Calculated properties

Task: estimate the r2SCAN+rVV10 result for the reaction Nb-O + H2S → Nb-SH + H-O of one molecule with one Nb-O bond in non-crystalline Nb2O5 (single site chosen for a low-energy product: bond length 1.83 Å, Nb under attack with 5 O neighbors, departing O with 2 Nb neighbors and a bond angle of 109°) (remark: this method missed its lab check on reaction energies; a learned potential made the glass; other bonds change too; the search is unsure in glasses with a metal; the attacked bond doesn't fully break).
Answer: reaction Gibbs energy at 25 °C and 1 bar partial pressure of each gas -0.06 eV, reaction Gibbs energy at 400 °C and 1 bar partial pressure of each gas 0.57 eV and reaction Gibbs energy at 900 °C and 1 bar partial pressure of each gas 1.36 eV

Task: estimate the DFT-r2SCAN result for an excess Sn atom in non-crystalline Ta2N (geometry-optimized from the largest cavities, site average) (remark: this method missed its lab check; a learned potential made the glass; single hops understate the barrier to diffusion).
Answer: smallest single-jump activation barrier 2.13 eV